First-principles data

compound  system  theory  d_min(P-Rh) [Å]  Bader partial charge on the P solute [e]  increase in normal expansion over the pure, solute-free grain boundary [Å]
P solute at the Rh Σ5(310)[001] STGB (fcc)  interstitial, 1.09 solute atoms per nm²  r2SCAN meta-GGA  2.25  0.14  0.09